First-principles data

dissociative electron attachment to gas-phase GaH3(AsH3) producing GaH3⁻ and AsH3 | B2GP-PLYP-D3(BJ)//ωB97X-D3(BJ) (remark: not checked against measurements) | thermochemical threshold E_th(0 K): 0.20 eV
the gas-phase dissociative ionization e⁻ + MgCp(NCO) → Mg(NCO) + Cp⁺ + 2 e⁻ | r2SCAN-D4//ωB97X-D3(BJ) (remark: not checked against measurements) | thermochemical threshold E_th(0 K): 11.64 eV